{"compound": "In7GaAs4Bi4", "space_group": "Pm", "system": "-0.5% uniaxial strain along [010]", "method": "r²SCAN", "longest distance from Bi to its first shell of neighbours [Å]": 2.930, "mean transverse strain [%]": 0.145}
{"compound": "Bi4Pb4Se5Te5", "space_group": "Pm, #6", "system": "(001)-plane biaxial strain: +0.8%", "method": "r2SCAN+rVV10", "longest distance from Bi to its first shell of neighbours [Å]": 3.295, "strain normal to the (001) plane [%]": -0.912}
{"compound": "BiSc4Se3", "space_group": "Pmmm, #47", "system": "ε_[010] = +1.2%, uniaxial", "method": "r²SCAN", "longest distance from Bi to its first shell of neighbours [Å]": 2.929, "mean transverse strain [%]": -0.155}
{"compound": "BiSe2", "space_group": "C2/m", "system": "-1.2% uniaxial strain along [010]", "method": "HSE06+D3", "longest distance from Bi to its first shell of neighbours [Å]": 2.982, "mean transverse strain [%]": 0.251}
{"compound": "Bi2O10Te3", "space_group": "C2/c, #15", "system": "(001)-plane biaxial strain: -1.5%", "method": "r²SCAN", "longest distance from Bi to its first shell of neighbours [Å]": 2.571, "strain normal to the (001) plane [%]": 0.759}
{"compound": "Bi2CoFeO8", "space_group": "Cmmm, #65", "system": "(100)-plane biaxial strain: +0.75%", "method": "r²SCAN", "longest distance from Bi to its first shell of neighbours [Å]": 2.162, "strain normal to the (100) plane [%]": -0.451}
{"compound": "Bi2S3", "space_group": "Pccn", "system": "+0.8% biaxial strain in the (001) plane", "method": "r²SCAN", "longest distance from Bi to its first shell of neighbours [Å]": 3.581, "strain normal to the (001) plane [%]": -0.089}
{"compound": "BiCu3In2", "space_group": "Amm2, #38", "method": "r²SCAN", "longest distance from Bi to its first shell of neighbours [Å]": 3.071}
{"compound": "GaBiS", "space_group": "C2/m", "system": "+1% biaxial strain in the (100) plane", "method": "HSE06+D3", "longest distance from Bi to its first shell of neighbours [Å]": 2.975, "strain normal to the (100) plane [%]": -0.774}
{"compound": "BiIn4P2Sb", "space_group": "Pmm2, #25", "method": "r²SCAN", "longest distance from Bi to its first shell of neighbours [Å]": 2.857}
{"compound": "monoclinic BaBiO3", "space_group": "C2/m", "system": "at 6 GPa", "method": "HSE06", "longest distance from Bi to its first shell of neighbours [Å]": 2.274, "change in volume [%]": -4.419}
{"compound": "Sc8AsPBi6", "space_group": "Immm", "system": "-1% biaxial strain in the (100) plane", "method": "r²SCAN", "longest distance from Bi to its first shell of neighbours [Å]": 3.073, "strain normal to the (100) plane [%]": 0.750}
{"compound": "Bi4GeSnTe8", "space_group": "Cm, #8", "system": "ε_[010] = +3%, uniaxial", "method": "r2SCAN+D3(BJ)", "longest distance from Bi to its first shell of neighbours [Å]": 3.297, "mean transverse strain [%]": -1.058}
{"compound": "AuBi4Pd5", "space_group": "Immm, #71", "method": "r²SCAN", "longest distance from Bi to its first shell of neighbours [Å]": 3.025}
{"compound": "InSnBi", "space_group": "Pnma", "system": "+0.5% biaxial strain in the (010) plane", "method": "r²SCAN", "longest distance from Bi to its first shell of neighbours [Å]": 3.923}
{"compound": "BiBr3", "space_group": "P21/c, #14", "system": "ε_[010] = -1%, uniaxial", "method": "rev-vdW-DF2", "longest distance from Bi to its first shell of neighbours [Å]": 2.896, "mean transverse strain [%]": 0.294}
{"compound": "BiO2", "space_group": "C2/c", "system": "+1.5% biaxial strain in the (100) plane", "method": "HSE06", "longest distance from Bi to its first shell of neighbours [Å]": 2.328, "strain normal to the (100) plane [%]": 1.389}
{"compound": "ScBiO3", "space_group": "Cc", "system": "+1.5% uniaxial strain along [001]", "method": "PBEsol", "longest distance from Bi to its first shell of neighbours [Å]": 2.470, "mean transverse strain [%]": -0.420}
{"compound": "Cs2AuBi", "space_group": "Cmcm", "system": "+3% biaxial strain in the (001) plane", "method": "HSE06", "longest distance from Bi to its first shell of neighbours [Å]": 2.752, "strain normal to the (001) plane [%]": -2.945}